Computed values

DFT-PBE predicts that substitutional boron on the carbon site (site 1 of 6) in C$_6$Si$_5$Ti (P3m1) (doped with 16.7% boron) has a lattice parameter along the a axis of 3.128 Å, a c-axis length of 15.99 Å, an avg. dopant–NN distance (4 neighbors) of 2.110 Å and a volume change per atom of 2.578 %.
DFT-PBE predicts that GeHfO$_4$ (Cmmm) has a computed VBM–CBM gap of 1.55 eV.